Within DFT (r2SCAN), trigonal Sc3As2Se [P-3m1, trigonal] ([11-20] axis strained uniaxially by +0.5%) is found to have a reflectance at 589 nm of 32.95 %, a refractive index at 589 nm of 3.099, an extinction coefficient at 589 nm of 1.298, a refractive index at 193 nm of 1.856 and an extinction coefficient at 193 nm of 1.804.